Simulation summary

Task: estimate the r²SCAN+rVV10 result for a ferroelectric o-phase (Pca21) HfO2 (111) layer between two grounded Ru (0001) contacts (6 cation planes thick, hcp Ru strained to fit the film, abrupt single-domain model, polarization counted from cubic fluorite, with 1/2 N added for each outermost cation at its top interface, polarized away from the top interface, planes counted from the interface that the polarization points away from) (remark: not checked against measurements).
Answer: mean QTAIM charge of the cations in cation plane 1 2.62 e, mean QTAIM charge of the cations in cation plane 2 2.66 e, mean QTAIM charge of the cations in cation plane 3 2.66 e, mean QTAIM charge of the cations in cation plane 4 2.66 e, mean QTAIM charge of the cations in cation plane 5 2.66 e and mean QTAIM charge of the cations in cation plane 6 2.52 e

Q: What does r²SCAN+rVV10 give for a wurtzite Al0.67Sc0.33N(0001) thin-film capacitor with its top and bottom Mo(110) electrodes shorted together (8 cation planes thick, ordered alloy with zigzag chains of the rarer cation, bcc Mo strained to fit the film, single domain, with Si in place of all the outermost cations at its top interface, polarized away from the top interface, planes counted from the interface that the polarization points away from) (remark: not checked against measurements; an interface reacted)?
A: The mean QTAIM charge of the cations in cation plane 1 is 2.37 e, the mean QTAIM charge of the cations in cation plane 2 is 2.22 e, the mean QTAIM charge of the cations in cation plane 3 is 2.23 e, the mean QTAIM charge of the cations in cation plane 4 is 2.22 e, the mean QTAIM charge of the cations in cation plane 5 is 2.22 e and the mean QTAIM charge of the cations in cation plane 6 is 2.22 e.

Q: What does r²SCAN+rVV10 give for a short-circuited TiN(111)/ZrO2(001)/TiN(111) capacitor with a polar Pca2_1 film and Ti-terminated electrodes (8 cation planes thick, rock-salt TiN strained to fit the film, abrupt single-domain model, polarization counted from cubic fluorite, with 1/2 O removed for each outermost cation at its top interface, polarized away from the top interface, planes counted from the interface that the polarization points away from) (remark: not checked against measurements)?
A: The mean QTAIM charge of the cations in cation plane 1 is 1.96 e, the mean QTAIM charge of the cations in cation plane 2 is 2.67 e, the mean QTAIM charge of the cations in cation plane 3 is 2.68 e, the mean QTAIM charge of the cations in cation plane 4 is 2.68 e, the mean QTAIM charge of the cations in cation plane 5 is 2.68 e and the mean QTAIM charge of the cations in cation plane 6 is 2.68 e.

Q: What does r²SCAN+rVV10 give for a shorted capacitor of wurtzite GaN (0001) between RuO2-ended SrRuO3(001) electrodes (8 cation planes thick, cubic perovskite SrRuO3 strained to fit the film, single domain, planes counted from the interface that the polarization points away from) (remark: not checked against measurements; an electrode reconstructed; an interface reacted)?
A: The mean QTAIM charge of the cations in cation plane 1 is 1.64 e, the mean QTAIM charge of the cations in cation plane 2 is 1.62 e, the mean QTAIM charge of the cations in cation plane 3 is 1.62 e, the mean QTAIM charge of the cations in cation plane 4 is 1.62 e, the mean QTAIM charge of the cations in cation plane 5 is 1.62 e and the mean QTAIM charge of the cations in cation plane 6 is 1.62 e.

Task: estimate the r²SCAN+rVV10 result for a shorted capacitor of polar (Pca21) ZrO2 (001) between Mo(110) electrodes (8 cation planes thick, bcc Mo strained to fit the film, abrupt single-domain model, polarization counted from cubic fluorite, with 1/2 F added for each outermost cation at its top interface, polarized away from the top interface, planes counted from the interface that the polarization points away from) (remark: not checked against measurements).
Answer: mean QTAIM charge of the cations in cation plane 1 2.59 e, mean QTAIM charge of the cations in cation plane 2 2.68 e, mean QTAIM charge of the cations in cation plane 3 2.68 e, mean QTAIM charge of the cations in cation plane 4 2.68 e, mean QTAIM charge of the cations in cation plane 5 2.68 e and mean QTAIM charge of the cations in cation plane 6 2.68 e